cubic Ni2ZnAl in Fm-3m, #225, (110) surface plane, spin polarisation off
functional: DFT (r2SCAN)
workfunction: 4.87 eV

tetragonal Zr2NbSi2 in P4/mbm, #127, (221) surface plane
functional: DFT (r2SCAN)
workfunction: 3.97 eV

rhombohedral Ho2ScNi2 in R-3, #148, (10-11) surface plane, spin polarisation off
functional: DFT (r2SCAN)
workfunction: 3.20 eV

trigonal CaMgCu2P2 in P-3m1, #164, (10-12) surface plane
functional: r²SCAN+rVV10
workfunction: 3.59 eV